First-principles data

WC predicts that KIBr in #12 has an average volume per atom of 45 Å³ per atom. r2SCAN+SOC predicts that YPd2Ge2 (yttrium palladium germanide) in #139 has an average volume per atom of 18 Å³ per atom. HSE06+D3 predicts that AlSCl in #156 has an average volume per atom of 24 Å³ per atom. r2SCAN predicts that LuAlSi in Cmcm has an average volume per atom of 18 Å³ per atom. r2SCAN predicts that the Sr-Ag compound Sr4Ag in #87 has an average volume per atom of 45 Å³ per atom. LDA gives Hf3Ti3CoSb2 (hafnium titanium cobalt antimonide) in #189 an average volume per atom of 18 Å³ per atom. PBEsol predicts that Sr2Cu2GeSi in #99 has an average volume per atom of 21 Å³ per atom. r2SCAN predicts that the Mg-Hf-Ni compound Mg3HfNi4 in #123 has an average volume per atom of 14 Å³ per atom.